Relaxed structures from a DFT study of these cases:
- the reaction Co(hfac)* + Cl* + Hhfac(g) → Co(hfac)2* + HCl(g) at the added Co atom (originally bonded to 4 Cl) on CoCl2(10-14) with one added CoCl2 unit
- the reaction Co(hfac)2* → Co(hfac)2(g) at the added Co atom (originally bonded to 4 Cl) on CoCl2(10-14) with one added CoCl2 unit
- the reaction Co* + 2 Cl* → CoCl2(g) at the added Co atom (originally bonded to 4 Cl) on CoCl2(10-14) with one added CoCl2 unit
- the reaction Co* + 2 Cl* + 2 Hhfac(g) → Co(hfac)2(g) + 2 HCl(g) at the added Co atom (originally bonded to 4 Cl) on CoCl2(10-14) with one added CoCl2 unit
- the etch reaction CoCl2(s) + 2 Hhfac(g) → Co(hfac)2(g) + 2 HCl(g) of bulk CoCl2 (R-3m)
- the added Co atom (originally bonded to 4 Cl) carrying 1 hfac (the surface has 1 Cl fewer) on CoCl2(10-14) with one added CoCl2 unit
- the added Co atom (originally bonded to 4 Cl) carrying 2 hfac (the surface has 2 Cl fewer) on CoCl2(10-14) with one added CoCl2 unit

They can include metastable forms and reference structures, such as a clean host or a free molecule. Learned potentials proposed many of the starting structures, and made any amorphous part.

A slab (C10Cl48Co25F12H2O4, net moment 75 μB), relaxed in r2SCAN+rVV10 with the first 18 atoms held:
101
Lattice="12.6963 0 0 4.9352 11.6979 0 0 0 30" pbc="T T F"
Cl 12.586 0.162 6.004
Cl 2.826 2.115 6
Cl 5.766 4.064 6.002
Cl 8.706 6.013 6.003
Cl 11.646 7.96 6.004
Cl 14.584 9.909 6.005
Cl 7.898 0.851 6.411
Cl 10.836 2.801 6.411
Cl 13.774 4.753 6.413
Cl 4.016 6.702 6.414
Cl 6.955 8.65 6.414
Cl 9.894 10.598 6.411
Co 10.335 0.365 6.519
Co 13.272 2.317 6.518
Co 3.514 4.268 6.518
Co 6.454 6.216 6.52
Co 9.395 8.165 6.52
Co 12.332 10.114 6.519
Co 7.792 1.012 8.816
Co 10.73 2.964 8.816
Co 13.669 4.911 8.827
Co 3.908 6.863 8.833
Co 6.846 8.81 8.832
Co 9.789 10.758 8.822
Cl 10.198 0.576 8.857
Cl 5.41 1.413 8.869
Cl 13.135 2.527 8.855
Cl 8.346 3.368 8.868
Cl 3.377 4.479 8.855
Cl 11.288 5.316 8.878
Cl 6.31 6.429 8.858
Cl 14.225 7.261 8.892
Cl 9.249 8.375 8.855
Cl 4.461 9.218 8.893
Cl 12.195 10.324 8.853
Cl 7.404 11.157 8.883
Cl 7.729 1.108 11.249
Co 5.356 1.509 11.314
Cl 2.969 1.942 11.29
Cl 10.668 3.057 11.251
Co 8.283 3.461 11.307
Cl 5.892 3.898 11.341
Cl 13.607 4.995 11.276
Co 11.222 5.397 11.326
Cl 8.814 5.838 11.326
Cl 3.848 6.951 11.283
Co 14.157 7.339 11.344
Cl 11.746 7.769 11.318
Cl 6.781 8.897 11.281
Co 4.389 9.317 11.326
Cl 9.74 10.846 11.261
Co 7.363 11.251 11.33
Cl 14.679 9.7 11.37
Cl 4.982 11.681 11.379
Co 2.832 2.155 13.626
Cl 10.248 0.529 13.686
Cl 5.273 1.633 13.724
Cl 8.228 3.566 13.725
Co 5.78 4.049 13.703
Cl 11.124 5.526 13.747
Co 8.717 6.028 13.671
Co 11.62 7.992 13.655
Cl 7.319 11.412 13.745
Co 12.67 0.148 13.789
Cl 14.027 7.471 13.776
Cl 4.287 9.436 13.751
Co 14.557 9.875 13.774
Cl 13.282 2.382 14.067
Cl 12.272 10.165 14.088
Cl 3.527 4.286 14.192
Cl 9.386 8.175 14.219
Cl 6.486 6.197 14.256
O 17.186 11.63 15.921
Co 10.192 0.57 16.002
O 14.854 10.248 16.031
F 6.114 3.472 16.381
O 8.396 1.095 16.475
F 7.027 9.819 16.525
O 10.977 2.223 16.639
F 12.312 4.474 16.737
F 15.447 7.148 16.707
C 15.504 9.509 16.836
C 4.875 10.768 16.761
F 1.988 0.263 16.865
F 5.862 1.383 16.924
C 8.082 2.239 16.901
F 13.545 8.169 16.921
C 10.306 3.229 17.002
F 10.494 5.604 17.071
C 6.582 2.464 17.164
C 8.925 3.318 17.158
C 6.362 10.792 17.161
C 14.829 8.194 17.267
C 16.782 9.76 17.319
C 11.146 4.465 17.366
H 8.492 4.252 17.488
H 4.521 9.087 18.043
F 6.379 2.842 18.435
F 6.494 10.583 18.481
F 14.91 8.053 18.601
F 11.382 4.469 18.692

A slab (C10Cl48Co25F12H2O4, net moment 75 μB), relaxed in r2SCAN+rVV10 with the first 18 atoms held:
101
Lattice="12.6963 0 0 4.9352 11.6979 0 0 0 30" pbc="T T F"
Cl 12.586 0.162 6.004
Cl 2.826 2.115 6
Cl 5.766 4.064 6.002
Cl 8.706 6.013 6.003
Cl 11.646 7.96 6.004
Cl 14.584 9.909 6.005
Cl 7.898 0.851 6.411
Cl 10.836 2.801 6.411
Cl 13.774 4.753 6.413
Cl 4.016 6.702 6.414
Cl 6.955 8.65 6.414
Cl 9.894 10.598 6.411
Co 10.335 0.365 6.519
Co 13.272 2.317 6.518
Co 3.514 4.268 6.518
Co 6.454 6.216 6.52
Co 9.395 8.165 6.52
Co 12.332 10.114 6.519
Co 7.789 1.012 8.816
Co 10.729 2.961 8.817
Co 13.669 4.909 8.823
Co 3.912 6.862 8.833
Co 6.848 8.814 8.832
Co 9.789 10.758 8.826
Cl 10.195 0.575 8.857
Cl 5.405 1.411 8.876
Cl 13.135 2.525 8.853
Cl 8.343 3.367 8.867
Cl 3.378 4.478 8.854
Cl 11.284 5.312 8.871
Cl 6.314 6.433 8.858
Cl 14.229 7.26 8.885
Cl 9.251 8.376 8.856
Cl 4.463 9.221 8.894
Cl 12.193 10.324 8.854
Cl 7.407 11.161 8.892
Cl 7.726 1.105 11.25
Co 5.357 1.506 11.325
Cl 2.97 1.944 11.316
Cl 10.664 3.056 11.25
Co 8.281 3.461 11.306
Cl 5.884 3.895 11.323
Cl 13.607 4.986 11.262
Co 11.219 5.398 11.317
Cl 8.81 5.835 11.342
Cl 3.857 6.954 11.281
Co 14.16 7.332 11.332
Cl 11.749 7.765 11.294
Cl 6.789 8.905 11.283
Co 4.4 9.325 11.326
Cl 9.736 10.849 11.276
Co 7.362 11.255 11.345
Cl 0.048 0 11.368
Cl 14.688 9.695 11.379
Co 11.605 7.971 13.63
Cl 10.211 0.509 13.686
Cl 5.275 1.647 13.747
Co 2.81 2.148 13.653
Cl 8.204 3.553 13.723
Co 5.747 4.06 13.669
Cl 11.134 5.522 13.729
Co 8.711 5.996 13.703
Cl 14.031 7.435 13.746
Cl 4.332 9.47 13.746
Co 12.624 0.185 13.767
Co 14.569 9.824 13.791
Cl 7.288 11.428 13.775
Cl 13.249 2.402 14.073
Cl 12.273 10.127 14.075
Cl 3.509 4.278 14.218
Cl 6.456 6.183 14.249
Cl 9.37 8.164 14.193
O 14.948 10.125 15.925
O 12.172 0.072 16.019
Co 10.192 0.572 16.003
F 9.071 5.449 16.37
O 10.387 2.434 16.476
F 15.684 7.095 16.481
O 8.362 0.477 16.635
F 5.766 0.109 16.708
C 15.614 9.44 16.754
F 7.07 10.056 16.76
C 4.857 10.893 16.824
F 1.898 0.511 16.887
C 9.447 3.159 16.9
F 11.089 4.881 16.94
F 13.744 7.986 16.876
C 7.686 1.479 16.998
F 5.419 2.213 17.097
C 15.044 8.066 17.147
C 8.127 2.791 17.152
C 9.811 4.631 17.165
C 4.151 9.795 17.303
C 6.323 11.042 17.27
C 6.224 1.168 17.362
H 7.429 3.547 17.481
H 4.618 9.139 18.023
F 9.523 4.967 18.431
F 15.216 7.844 18.46
F 6.402 10.965 18.61
F 6.137 0.917 18.683

A slab (C10Cl48Co25F12H2O4, net moment 75 μB), relaxed in r2SCAN+rVV10 with the first 18 atoms held:
101
Lattice="12.6963 0 0 4.9352 11.6979 0 0 0 30" pbc="T T F"
Cl 12.586 0.162 6.004
Cl 2.826 2.115 6
Cl 5.766 4.064 6.002
Cl 8.706 6.013 6.003
Cl 11.646 7.96 6.004
Cl 14.584 9.909 6.005
Cl 7.898 0.851 6.411
Cl 10.836 2.801 6.411
Cl 13.774 4.753 6.413
Cl 4.016 6.702 6.414
Cl 6.955 8.65 6.414
Cl 9.894 10.598 6.411
Co 10.335 0.365 6.519
Co 13.272 2.317 6.518
Co 3.514 4.268 6.518
Co 6.454 6.216 6.52
Co 9.395 8.165 6.52
Co 12.332 10.114 6.519
Co 7.791 1.011 8.818
Co 10.73 2.958 8.819
Co 13.669 4.911 8.822
Co 3.911 6.865 8.831
Co 6.848 8.814 8.83
Co 9.79 10.758 8.825
Cl 10.196 0.573 8.858
Cl 5.408 1.411 8.877
Cl 13.134 2.524 8.854
Cl 8.345 3.364 8.874
Cl 3.379 4.481 8.854
Cl 11.284 5.311 8.872
Cl 6.313 6.433 8.857
Cl 14.228 7.264 8.885
Cl 9.251 8.376 8.856
Cl 4.461 9.223 8.892
Cl 12.194 10.324 8.855
Cl 7.407 11.162 8.887
Cl 7.727 1.103 11.257
Co 5.356 1.504 11.327
Cl 2.967 1.944 11.308
Cl 10.665 3.051 11.254
Co 8.282 3.455 11.319
Cl 5.886 3.892 11.32
Cl 13.611 4.989 11.26
Co 11.221 5.396 11.314
Cl 8.81 5.828 11.348
Cl 3.856 6.957 11.277
Co 14.159 7.338 11.33
Cl 11.749 7.768 11.301
Cl 6.79 8.904 11.276
Co 4.399 9.326 11.323
Cl 9.738 10.848 11.271
Co 7.362 11.255 11.335
Cl 14.687 9.701 11.393
Cl 4.981 11.696 11.387
Co 2.823 2.15 13.644
Co 11.618 7.96 13.642
Cl 10.214 0.518 13.738
Cl 8.195 3.552 13.745
Co 5.752 4.076 13.661
Cl 11.148 5.51 13.715
Co 8.721 5.978 13.71
Cl 14.038 7.433 13.749
Cl 4.343 9.45 13.741
Co 12.666 0.139 13.797
Cl 5.267 1.654 13.751
Co 14.57 9.822 13.807
Cl 7.317 11.413 13.761
Cl 13.267 2.366 14.111
Cl 12.271 10.128 14.088
Cl 3.508 4.291 14.195
Cl 6.465 6.197 14.242
Cl 9.389 8.137 14.229
O 14.963 10.139 15.88
Co 10.384 0.628 16.031
O 17.237 11.66 16.033
O 10.501 2.538 16.345
F 9.208 5.23 16.392
F 7.029 9.759 16.535
F 15.457 7.08 16.629
F 13.566 8.124 16.84
C 15.538 9.441 16.756
C 4.895 10.728 16.827
F 11.318 5.009 16.868
F 2.029 0.183 16.98
C 14.849 8.134 17.19
C 6.382 10.708 17.222
C 9.905 3.147 17.272
C 10.095 4.674 17.257
C 16.785 9.716 17.326
O 9.285 0.322 17.595
H 4.491 9.038 18.065
C 9.095 2.603 18.271
C 8.857 1.236 18.357
F 9.866 5.223 18.455
F 14.925 7.99 18.522
F 6.515 10.433 18.53
F 6.961 -0.001 19.017
H 8.659 3.258 19.008
C 7.994 0.693 19.504
F 7.51 1.665 20.289
F 13.66 11.567 20.269

A slab (C10Cl48Co25F12H2O4, net moment 75 μB), relaxed in r2SCAN+rVV10 with the first 18 atoms held:
101
Lattice="12.6963 0 0 4.9352 11.6979 0 0 0 30" pbc="T T F"
Cl 12.586 0.162 6.004
Cl 2.826 2.115 6
Cl 5.766 4.064 6.002
Cl 8.706 6.013 6.003
Cl 11.646 7.96 6.004
Cl 14.584 9.909 6.005
Cl 7.898 0.851 6.411
Cl 10.836 2.801 6.411
Cl 13.774 4.753 6.413
Cl 4.016 6.702 6.414
Cl 6.955 8.65 6.414
Cl 9.894 10.598 6.411
Co 10.335 0.365 6.519
Co 13.272 2.317 6.518
Co 3.514 4.268 6.518
Co 6.454 6.216 6.52
Co 9.395 8.165 6.52
Co 12.332 10.114 6.519
Co 7.788 1.016 8.813
Co 10.731 2.964 8.822
Co 13.669 4.916 8.835
Co 3.906 6.858 8.837
Co 6.849 8.807 8.822
Co 9.789 10.762 8.814
Cl 10.195 0.578 8.855
Cl 5.405 1.419 8.871
Cl 13.136 2.534 8.855
Cl 8.348 3.366 8.867
Cl 3.373 4.48 8.858
Cl 11.29 5.316 8.883
Cl 6.309 6.424 8.857
Cl 14.222 7.265 8.907
Cl 9.255 8.375 8.855
Cl 4.463 9.204 8.882
Cl 12.194 10.325 8.856
Cl 7.406 11.159 8.864
Cl 7.726 1.114 11.247
Cl 9.723 10.86 11.248
Co 5.344 1.512 11.32
Cl 2.949 1.946 11.325
Cl 10.67 3.053 11.263
Co 8.282 3.451 11.314
Cl 5.874 3.888 11.327
Cl 13.607 5.004 11.293
Co 11.216 5.402 11.328
Cl 8.801 5.818 11.291
Cl 3.845 6.949 11.296
Cl 6.792 8.897 11.264
Co 4.415 9.305 11.326
Co 7.354 11.252 11.309
Cl 4.972 11.692 11.27
Co 14.152 7.361 11.361
Cl 11.753 7.756 11.372
Cl 14.733 9.72 11.366
Co 12.591 0.205 13.601
Co 8.677 6.026 13.629
Cl 12.215 10.301 13.621
Co 2.836 2.117 13.673
Cl 8.19 3.576 13.731
Co 5.765 4.061 13.675
Cl 11.084 5.531 13.745
Cl 4.354 9.488 13.748
Cl 7.27 11.39 13.723
Cl 5.268 1.626 13.752
Cl 14.03 7.534 13.811
Co 11.634 7.943 13.791
Co 14.619 9.898 13.778
Cl 10.315 0.47 13.909
Cl 9.308 8.231 13.974
Cl 13.285 2.321 14.22
Cl 3.52 4.264 14.213
Cl 6.45 6.209 14.226
Co 12.196 10.538 15.92
O 11.704 8.493 16.007
O 14.181 9.963 15.959
O 7.874 0.67 16.309
F 10.103 2.974 16.547
O 10.374 10.907 16.509
F 9.773 5.95 16.585
F 16.233 8.506 16.641
F 11.945 5.973 16.686
C 10.826 8.066 16.828
F 4.671 10.354 16.781
C 14.997 10.531 16.772
C 8.915 0.97 16.926
F 7.835 11.671 16.914
F 8.001 3.164 17.045
C 10.844 6.557 17.137
C 16.244 9.721 17.169
C 9.636 10.156 17.188
C 9.956 0.099 17.301
C 9.102 2.46 17.274
C 9.835 8.798 17.457
C 8.416 10.864 17.802
H 10.752 0.473 17.93
H 9.143 8.283 18.107
F 7.498 10 18.25
F 10.77 6.353 18.462
F 16.3 9.602 18.508
F 9.429 2.595 18.573
F 8.821 11.612 18.843
